Computed values

With PBEsol, we obtain for the band of the bend of OH bonded to Si (mixed with the Si-O stretch of OH bonded to Si; motion of the slab's own bonds; the lower in wavenumber of 2 such; 2 modes per cell) at the reacting site after the step O-SiMe3* + MoO2Cl2 → O-MoO2Cl* + SiMe3Cl (earlier: SiMe3(NMe2) binds at O-H and loses NMe2 as HNMe2) on Q³ α-cristobalite SiO2(101) surface (4.9 SiOH nm⁻²) (cell area 1.6 nm²) (remark: such values missed their lab check in r2SCAN+rVV10; the product may have lower forms; less sure, as it couples to atoms that were held) an ω_harm (intensity-weighted mean) of 845 cm⁻¹.

With HSE06-D3(BJ) on r²SCAN+rVV10 geometries, we obtain for one Br atom on a free-standing trigonal-prismatic (1H) MoS2 monolayer with one upper-plane S atom exchanged for O (from-above landing site) a total magnetization of 1 Bohr magnetons and a calculated Eg at Γ (81-atom periodic sheet) of 1.08 eV.

Calculations on F_O in amorphous In-Ga-Zn-O (In:Ga:Zn = 10:1:1) (site: O, original coordination: 4 In (2.09, 2.15, 2.26, 2.42 Å)) with DD-PBE0 (remark: a learned potential made the glass; not checked against measurements; one site in one model; one of its charges may have a lower form; the ion has left its site, so it's more like an interstitial near a neutral vacancy) yield a (+/−) CTL below the CBM of -0.68 eV.

With rev-vdW-DF2, we obtain for Nb_2 cluster on the clean m-HfO2(-111) surface (lowest-energy structure found, unreacted with the surface) (remark: the same calculation in r2SCAN+rVV10 missed its lab check) a formation energy per atom with respect to bulk metal of 2.84 eV.

With r²SCAN ΔSCF on r²SCAN+rVV10 geometries, we obtain for an O atom (bonded to C and Si) of intact adsorbed Si(OEt)4 on pristine monoclinic ZrO2(-111) (θ = 0.75 nm⁻²) (remark: not checked against measurements) an O 1s XPS chemical shift with respect to gaseous tetraethyl orthosilicate (O bonded to C and Si) of -0.41 eV, an initial-state part of the O 1s shift (relative to O bonded to C and Si in gaseous Si(OEt)4) of 0.64 eV and a final-state (screening) part of the O 1s shift (relative to O bonded to C and Si in gaseous Si(OEt)4) of -1.05 eV.

With r2SCAN, we obtain for an O atom (bonded to 3 In; 3.14 Å from the defect) at interstitial H (charge +1; as a hydroxyl; nearest metals Zn at 2.3 Å, Zn at 2.4 Å, In at 2.7 Å, Zn at 2.9 Å and In at 2.9 Å) in amorphous In-Zn mixed oxide with a molar In-to-Zn ratio of 2:1 (remark: such values missed their lab check; a learned potential made the glass) a ¹⁷O quadrupolar coupling constant C_Q of 4.56 MHz and an EFG tensor asymmetry of 0.68.

With r²SCAN+rVV10, we obtain for the band of the antisymmetric C-H stretch of CH2 bonded to C and S (mixed with the antisymmetric C-H stretch of CH3 bonded to C; one mode per cell) at the reacting site after the step EtSH → SEt* + H* (EtSH dissociates at a bond to H) on bare W(110) surface (cell area 1.1 nm²) (remark: not checked against measurements; the product may have lower forms) an absolute IR intensity A per cell (E-field perpendicular to the surface) of 0.3 km/mol.

With PBEsol ΔSCF on r²SCAN geometries, we obtain for an O atom (bonded to 1 Mg at 2.05 Å and 3 Hf at 2.11 to 2.19 Å; bonded to the added Mg; 4.3 Å into the monoclinic HfO2(010) from the electrode's outer plane) at Mg on Hf's site (3.2 Å into the monoclinic HfO2(010) from the electrode's outer plane) in a stack of metal-insulator-metal stack of monoclinic (010) HfO2 with (001) TiN electrodes (remark: atoms' shifts narrowly missed their lab check; one small model of the interface; the stack has a lower, rebuilt form; the oxide's binding energies are probably too high) an O 1s BE (vs. EF, calibrated to one measured line) of 531.34 eV.

With LAK on r²SCAN+rVV10 geometries, we obtain for I-doped 2H-WS2 (P63/mmc, 6.25% of S sites substituted, 2.3×10²¹ cm⁻³) (bulk layered structure, periodically repeated neutral impurities, r2SCAN+rVV10 lattice of the pure host, spin-orbit coupling not included) (remark: not checked against measurements) a ratio of doped to pristine band group velocity at the Fermi level, with supercell folding corrected for of 1.1, a spectral weight of the band crossing EF after unfolding of 80 %, a contribution of iodine orbitals to the band on the Fermi surface (FS) of 6.2 % and a projected weight of the undoped band on the atom to be replaced, at the Fermi surface of 2.6 %.

With r²SCAN+rVV10, we obtain for the band of the symmetric C-H stretch of CH3 bonded to Si (one mode per cell) at the reacting site after the step SiH3CH3(g) → SiH3* + CH3* (at two bonded surface atoms (bare Si and bare Si)) on otherwise H-passivated (110) surface of Si (cell area 1.3 nm²) (remark: not checked against measurements; the product may have lower forms) an absolute IR intensity A per cell (E-field perpendicular to the surface) of 2.2 km/mol.

With RPBE//r²SCAN+rVV10, we obtain for the reaction HCl(g) → Cl(surface) + 1/2 H2(g) on initially bare Au(111), after adsorbing 1.1 Cl per nm² (0.87 nm² cell) (remark: r2SCAN+rVV10 missed its lab check) a mean energy of reaction for building up this coverage from zero of 0.36 eV.

Calculations on a single W adatom at a type-A step edge (square microfacet) of Ag(111) with r²SCAN+rVV10 (remark: this method missed its lab check on metal adatoms; the adatom is metastable, as it's lower once it enters or rearranges the surface) yield a ΔE_ads at the bottom of the step, from the free atom (negative for exothermic adsorption) of -3.277 eV.

Calculations on a V_O + NH complex near the a-HfO2/a-In2O3 interface (5.4 Å into the a-HfO2 from interface 1) with r2SCAN (remark: one site in one model; a nearby site is lower; a lower state of another sort isn't counted; a lower structure may be missing; the passivant doesn't stay bonded at the defect; the defect moves or rebonds away from this site; includes a wider rearrangement of the stack; not checked against measurements) yield an energy released on binding a free NH radical (positive if bound), charge +2 throughout of 2.81 eV.

With HSE06, we obtain for substitutional Zr (Zr_C) in cubic diamond (carbon) (charge +1, spin 1/2, about Cs symmetry, nucleus: C with 4 C at 1.51 to 1.55 Å, 2.25 Å from the atom with the most spin, mean of 2 alike) a carbon-13 contact hyperfine coupling of 9.73 MHz, a dipolar ¹³C hyperfine coupling constant T (A∥ = a_iso + 2T) of 2.11 MHz, a N↑ − N↓ in the atom's Voronoi cell of 0.014 electrons, a PAW-sphere s spin population of the atom of 0.002 electrons and a site-projected net spin of p character (PAW sphere) of 0.009 electrons.

With G0W0@ωB97X-D3(BJ)//ωB97X-D3(BJ), we obtain for gaseous IrO2I2 (name: diiododioxoiridium) (remark: not checked against measurements) an EB of occupied level 19 (numbered from the HOMO, degenerate levels grouped) of 16.1 eV, an EB of occupied level 20 (numbered from the HOMO, degenerate levels grouped) of 21.7 eV, an EB of occupied level 21 (numbered from the HOMO, degenerate levels grouped) of 22.2 eV, an EB of occupied level 22 (numbered from the HOMO, degenerate levels grouped) of 28.8 eV, an EB of occupied level 23 (numbered from the HOMO, degenerate levels grouped) of 29.5 eV and an EB of occupied level 24 (numbered from the HOMO, degenerate levels grouped) of 30.3 eV.

With ωB97M-V/C-PCM//B3LYP-D4, we obtain for the H3PO4-aided breaking of the Si-H bond of Si(OH)3-H by H2O under aqueous conditions (microsolvated by 3 extra waters, 1 mol/L etchant, associative route) (remark: this method missed its lab check; the change with temperature is unreliable) a log10 of the pseudo-first-order Eyring rate constant per bond in s⁻¹ at 80 °C and 1 mol/L etchant of -4.9 and a log10 of the pseudo-first-order Eyring rate constant per bond in s⁻¹ at 160 °C and 1 mol/L etchant of -3.5.

With RPBE//r²SCAN+rVV10, we obtain for the etch step *Zn + *OH + HI(g) → *Zn-I + H2O(g) (HI turning OH into H2O) on hexagonal wurtzite ZnO(0001) hydroxylated to 5.6 bridging OH per nm² (1.08 nm² surface cell) (remark: not checked against measurements; the polar slab has an unscreened field) an E(separated products) − E(separated reactants) of -1.20 eV, a reaction energy from separated reactants to separated products at the most favorable site found of -1.46 eV and a ΔE (separated reactants → adsorbed products) of -1.79 eV.

Calculations on Ga at the Si site near the SiO2-on-GaN polar-face interfaces (5.7 Å from the N-face GaN (000-1) interface (interface 2) into the amorphous SiO2, bonded to 4 O) with r2SCAN (remark: one site in one model; the same calculation in HSE06 missed its lab check) yield an Et − Ev (0/-1), GaN of 0.19 eV.

With r²SCAN on r²SCAN+rVV10 geometries, we obtain for an unsupported (101) nanosheet comprising 5 cationic layers of t-Hf0.5Zr0.5O2 (P42/nmc) (orientation given in the axes of a 3.6 × 3.6 × 5.2 Å cell, Hf planes alternating with Zr planes, 6 H2O per surface, in-plane cell area 45 Å²) (remark: the same calculation in r2SCAN+rVV10 missed its lab check; the bare film is only metastable) an integral adsorption energy per H2O, starting from the uncovered film (negative for exothermic uptake) of -0.983 eV.

With HSE06, we obtain for interstitial H near the interface of Al2O3 on Ge(001) (3.9 Å into the Ge from interface 1, the upper (001) face of Ge against Al2O3, bonded to 2 Ge at charge +1, bonded to 1 Ge at charge -1) (remark: one site in one model; this method missed its lab check) an isotropic Ge-73 hyperfine coupling constant of the atom with the largest spin density, charge state 0 of -76.4 MHz.

With r²SCAN+rVV10, we obtain for the etch step (*Ge)(*Si)(*SiF)GeF + H(g) → (*Ge)(*SiF)GeHF + *Si• (H• breaking the Ge-Si back bond, from the Ge side) on fluorine-passivated Si0.5Ge0.5(100)-2×1 surface with a single F bonded to every dimer atom (at a site with one Ge that starts bonded to F at 1.75, Si at 2.40, Si at 2.47 and Ge at 2.44 Å, whose 2.40 Å bond breaks, 1.22 nm² cell) (remark: this method missed its lab check on barriers; for an etchant aimed at that atom, though a free one may go elsewhere; no saddle was found; one random arrangement of the alloy; semilocal DFT tends to lower or remove radicals' barriers) a barrier height above the first point on the reaction path of 0.00 eV.

With ωB97X-D3(BJ), we obtain for the product complex of the gas-phase ligand exchange MoO2(acac)2 + AlCl3 → MoO2(acac)Cl + Al(acac)Cl2 (singlet; acac: acetylacetonate) a r_Al–O (bond formed during the reaction) of 1.81 Å and a Mayer bond order of the new Al–O bond made by the reaction of 1.51.

With r²SCAN on PBEsol geometries, we obtain for randomly placed Hf atoms on Ir sites in Ir (Fm-3m) (2.9 per 100 lattice sites) an approximate percentage of the projected density of states at EF on Ir atoms of 99 % and an approximate percentage of the projected density of states at EF on Hf atoms of 1 %.

Calculations on Ga-site Sb (Sb_Ga) in cubic gallium monophosphide (charge +2, atom: Sb with 4 P at 2.49 Å, part of the defect) with r2SCAN yield a ground-state Bader charge of Sb of 0.83 e.

Calculations on a Se vacancy near the interface of amorphous Al2O3 on monolayer WSe2 (1.5 Å into the monolayer WSe2 from interface 2, at a site bonded to 3 W) with TASK (remark: one site in one model; not converged with the cell's size; the same calculation in HSE06 missed its lab check) yield a spacing of the (q/q−1) and (q+1/q) charge transition levels, U_eff = ε(q/q−1) − ε(q+1/q), at q = -1 of 0.53 eV.

Calculations on a Ga atom (bonded to 4 O; 2.66 Å from the defect) at an O vacancy (charge 0; the missing O was bonded to 2 Ga and 2 Zn; nearest metals Ga at 1.5 Å, Zn at 1.6 Å, Zn at 2.3 Å, Ga at 2.7 Å and Ga at 3.5 Å) in amorphous In-Ga-Zn oxide (In:Ga:Zn = 1:3:6) with HSE06 on r²SCAN geometries (remark: such values missed their lab check; a learned potential made the glass) yield a C_Q (e²qQ/h) of ⁷¹Ga of -34.4 MHz.

With r2SCAN, we obtain for a Ga atom (neighbours O at 1.89, 1.90, 1.97 and 2.01 Å; H at 1.62 Å; nearest metal Ga at 2.97 Å; 1.62 Å from the defect) at an O vacancy holding two H (charge 0; as two H on metals; the missing O was bonded to 3 Ga; nearest metals Ga at 1.7 Å, Ga at 1.9 Å, Ga at 2.0 Å, Ga at 3.2 Å and Zn at 3.2 Å) in amorphous Ga-Zn mixed oxide with a molar Ga-to-Zn ratio of 5:1 (remark: such values missed their lab check; a learned potential made the glass; includes a lasting rearrangement of the glass) a C_Q (e²qQ/h) of ⁷¹Ga of -18.9 MHz and an EFG tensor asymmetry of 0.79.

With r²SCAN on PBEsol geometries, we obtain for randomly placed Hf atoms on Sc sites in cubic scandium trialuminide (Pm-3m) (2.9 defects per 100 lattice sites, i.e. 12% of the Sc sublattice) an approximate percentage of the projected density of states at EF on Sc atoms of 64 %, an approximate percentage of the projected density of states at EF on Al atoms of 28 % and an approximate percentage of the projected density of states at EF on Hf atoms of 8 %.

With PBE0-D3(BJ)//ωB97X-D3(BJ), we obtain for gaseous La(SiMe3)Cl2 (name: dichloro(trimethylsilyl)lanthanum) (remark: not checked against measurements) a VIE of 7.52 eV, an adiabatic ionisation energy of 6.73 eV, a VEA of 0.81 eV, an adiabatic electron affinity (AEA) for forming the rearranged anion of 1.25 eV and an anion VDE (rearranged anion structure) of 1.52 eV.

Calculations on the Li-Ga pair (Li_Zn–Ga_Zn) in monoclinic indium gallium zinc oxide (P2/m) (Ga and Zn ordered in rows, charge +1, spin 1/2, about C1 symmetry, nucleus: In with 6 O at 2.15 to 2.26 Å, 3.11 Å from the atom with the most spin) with DD-PBE0 on HSE06 geometries yield a NQCC of ¹¹⁵In of 206 MHz and a N↑ − N↓ in the atom's Voronoi cell of -0.003 electrons.

With r²SCAN on HSE06 geometries, we obtain for the N-Li pair (N_O–Li_Ga) in beta-gallia (C2/m) (charge +2, spin 1/2, on the Ga site with 4 O at a mean 1.84 Å and the O site with 3 Ga at a mean 1.87 Å, about C1 symmetry, nucleus: O with 1 N at 1.34 Å, 1 Li at 1.88 Å and 1 Ga at 2.15 Å, 1.34 Å from the atom with the most spin) a ¹⁷O quadrupole coupling constant of -13.1 MHz and a N↑ − N↓ in the atom's Voronoi cell of 0.188 electrons.

With r2SCAN, we obtain for Nb self-diffusion along the Σ5 (310)[001] symmetric tilt grain boundary in bcc Nb (remark: this method missed its lab check) a vacancy formation energy of Nb of 1.52 eV and an E_f(Nb_i) of 0.13 eV.